We ran B2GP-PLYP-D3(BJ)//ωB97X-D3(BJ) on the gas-phase dissociative ionization e⁻ + GaMe3(NHMe2) → GaMe3⁺ + HNMe2 + 2 e⁻ (remark: not checked against measurements) and found that its thermodynamic threshold energy at 0 K is 9.43 eV.
We ran ωB97M-V//ωB97X-D3(BJ) on the gas-phase dissociative ionization e⁻ + AlCl2(NMe3) → AlCl2⁺ + NMe3 + 2 e⁻ (remark: not checked against measurements) and found that its thermodynamic threshold energy at 0 K is 9.10 eV.
We ran r2SCAN-D4//ωB97X-D3(BJ) on Br atom elimination from SbO$_{2}$Br upon gas-phase electron capture to leave the SbO$_{2}$⁻ anion (remark: not checked against measurements) and found that its thermodynamic threshold energy at 0 K is -1.28 eV.
When the gas-phase ion-pair formation e⁻ + NbMe4 → NbMe3⁺ + CH3⁻ + e⁻ is calculated with B2GP-PLYP-D3(BJ)//ωB97X-D3(BJ) (remark: not checked against measurements), the thermodynamic threshold energy at 0 K is 9.26 eV.
When the gas-phase electron-impact dissociative ionization Ru(O$_{2}$CH) + e⁻ → Ru⁺ + O$_{2}$CH + 2e⁻ is calculated with r2SCAN-D4//ωB97X-D3(BJ) (remark: not checked against measurements; an atom's spin-orbit lowering may be too small), the thermodynamic threshold energy at 0 K is 11.00 eV.
When ion-pair dissociation of gaseous Sr(O$_{2}$CH) into Sr⁺ and O$_{2}$CH⁻ by electron impact is calculated with PBE0-D3(BJ)//ωB97X-D3(BJ) (remark: not checked against measurements), the thermodynamic threshold energy at 0 K is 6.96 eV.
We ran CCSD(T)//ωB97X-D3(BJ) on the gas-phase reaction e + MnOBr$_{2}$ → MnOBr⁺ + Br + 2e with rearrangement of the fragment ion (remark: not checked against measurements; some of this molecule's thresholds have a large triples correction; spin-contaminated) and found that its thermodynamic threshold energy at 0 K is 11.85 eV.
When the gas-phase dissociative ionization e⁻ + Mo(NtBu)Br2 → Mo(NtBu)Br⁺ + Br + 2 e⁻ is calculated with r2SCAN-D4//ωB97X-D3(BJ) (remark: not checked against measurements), the thermodynamic threshold energy at 0 K is 10.91 eV.
When the gas-phase dissociative ionization e⁻ + TaCl4(NSi2H6) → TaCl4 + NSi2H6⁺ (rearranged) + 2 e⁻ is calculated with B2GP-PLYP-D3(BJ)//ωB97X-D3(BJ) (remark: not checked against measurements), the thermodynamic threshold energy at 0 K is 9.92 eV.
We ran PBE0-D3(BJ)//ωB97X-D3(BJ) on the gas-phase ion-pair formation e⁻ + HfCl4(py) → HfCl4⁻ + pyridine⁺ + e⁻ (py: pyridine) (remark: not checked against measurements) and found that its thermodynamic threshold energy at 0 K is 8.81 eV.
We ran PBE0-D3(BJ)//ωB97X-D3(BJ) on the gas-phase dissociative electron attachment e⁻ + MeOCH2CH2OMe → CH3OCHCH2OCH3 + H⁻ (parent molecule: 1,2-dimethoxyethane) (remark: not checked against measurements) and found that its thermodynamic threshold energy at 0 K is 3.23 eV.
We ran r2SCAN-D4//ωB97X-D3(BJ) on the gas-phase ion-pair formation e⁻ + SnEtCl → SnCl⁻ + C2H5⁺ + e⁻ (remark: not checked against measurements) and found that its thermodynamic threshold energy at 0 K is 8.78 eV.
We ran PBE0-D3(BJ)//ωB97X-D3(BJ) on the gas-phase electron-impact dissociative ionization Co(O$_{2}$CH) + e⁻ → Co⁺ + O$_{2}$CH + 2e⁻ (remark: not checked against measurements) and found that its thermodynamic threshold energy at 0 K is 11.36 eV.
When the gas-phase dissociative ionization e⁻ + SbH2Cl → SbHCl + H⁺ + 2 e⁻ is calculated with r2SCAN-D4//ωB97X-D3(BJ) (remark: not checked against measurements), the thermodynamic threshold energy at 0 K is 16.22 eV.
We ran B2GP-PLYP-D3(BJ)//ωB97X-D3(BJ) on the gas-phase ion-pair formation e⁻ + ZnHMe → ZnMe⁺ + H⁻ + e⁻ (remark: not checked against measurements) and found that its thermodynamic threshold energy at 0 K is 10.00 eV.
We ran ωB97M-V//ωB97X-D3(BJ) on the gas-phase dissociative electron attachment e⁻ + AlBr3(NCMe) → AlBr3⁻ + MeCN (NCMe: acetonitrile) (remark: not checked against measurements) and found that its thermodynamic threshold energy at 0 K is -0.26 eV.
When the gas-phase dissociative electron attachment e⁻ + SiCl2(NEtMe) → SiCl2⁻ + NEtMe is calculated with r2SCAN-D4//ωB97X-D3(BJ) (remark: not checked against measurements), the thermodynamic threshold energy at 0 K is 0.97 eV.
We ran ωB97M-V//ωB97X-D3(BJ) on the gas-phase dissociative electron attachment e⁻ + PhOMe → Ph⁻ + OCH3 (parent molecule: anisole) (remark: not checked against measurements) and found that its thermodynamic threshold energy at 0 K is 3.17 eV.
When AsFCl⁺ formation from gas-phase AsFCl$_{2}$ (e⁻ + AsFCl$_{2}$ → AsFCl⁺ + Cl + 2e⁻) is calculated with PBE0-D3(BJ)//ωB97X-D3(BJ) (remark: not checked against measurements), the thermodynamic threshold energy at 0 K is 12.18 eV.
We ran r2SCAN-D4//ωB97X-D3(BJ) on the gas-phase dissociative ionization e⁻ + WO2(NMe2) → WO(NMe2)⁺ + O + 2 e⁻ (remark: not checked against measurements; a ground state's spin is unsure) and found that its thermodynamic threshold energy at 0 K is 14.82 eV.
We ran CCSD(T)//ωB97X-D3(BJ) on the gas-phase dissociative ionization e⁻ + CHFI2 → CHFI + I⁺ + 2 e⁻ and found that its thermodynamic threshold energy at 0 K is 12.31 eV.
We ran r2SCAN-D4//ωB97X-D3(BJ) on the gas-phase ion-pair formation e⁻ + ZrF4(py) → ZrF4⁻ + pyridine⁺ + e⁻ (py: pyridine) (remark: not checked against measurements) and found that its thermodynamic threshold energy at 0 K is 9.28 eV.
When the gas-phase dissociative ionization e⁻ + Ni(CO)2(PH3) → Ni(CO)2⁺ + PH3 + 2 e⁻ is calculated with ωB97M-V//ωB97X-D3(BJ) (remark: not checked against measurements; unsure, as CCSD(T) disagrees; the double hybrid and the other functionals disagree), the thermodynamic threshold energy at 0 K is 8.30 eV.
We ran r2SCAN-D4//ωB97X-D3(BJ) on the gas-phase dissociative ionization e⁻ + RhCp(C2H4)2 → RhCp(C2H4) + C2H4⁺ + 2 e⁻ (remark: not checked against measurements) and found that its thermodynamic threshold energy at 0 K is 12.00 eV.